DFT results

## PH3 adsorbed on fluorinated α-Al2O3(1-102), with 8.2 terminal F and 8.2 bridging F per nm², coverage 0.82 per nm², intact
HSE06-D3//r²SCAN+rVV10 results
remark: not checked against measurements; the surface is metastable, as it has a lower form; a bond of the surface opens
E_slab+ads − E_slab − E_ads,free: -0.64 eV

## amorphous multicomponent oxide with In, Ga and Zn cations in a mole ratio of 3:1:1, O atom (bonded to 1 In, 1 Ga and 2 Zn; 3.34 Å from the defect) at an O vacancy (charge +2; the missing O was bonded to 2 In and 2 Zn; nearest metals In at 2.0 Å, In at 2.2 Å, Zn at 2.6 Å, Zn at 2.9 Å and Zn at 3.1 Å)
DFT (r2SCAN) results
remark: such values missed their lab check; a learned potential made the glass; includes a lasting rearrangement of the glass
¹⁷O C_Q: -1.99 MHz
quadrupolar asymmetry parameter η_Q: 0.36

## first transition state in the aqueous cleavage of the Si-As bond of SiH2(OH)-AsH2 (a cluster model of arsenic-doped silicon) by OH⁻ with N(CH3)4⁺, 3 further explicit waters, etchant at 1 mol/L, its parts already together, associative path; at this point: Si-O forms and H transfer
ωB97M-V/SMD//B3LYP-D4 results
Si-As WBO (bond to leaving group): 0.89
q_IAO(central Si): 0.99 e
intrinsic atomic orbital (IAO) charge of the departing arsenic: -0.16 e
Wiberg index for the partially formed Si-O bond: 0.26

## vacuum-separated ZrO2 (001) slab containing 6 cation layers and constructed from the monoclinic structure (space group P21/c), 2×1 cell, bare, doped with 1 La for Zr and 1 interstitial H per 54 Å² cell, dopants in the second cation layer
LDA on r²SCAN+rVV10 geometries results
remark: the same calculation in r2SCAN+rVV10 missed its lab check
dopant segregation energy (mid-film reference, negative when segregation is favored): -0.881 eV per La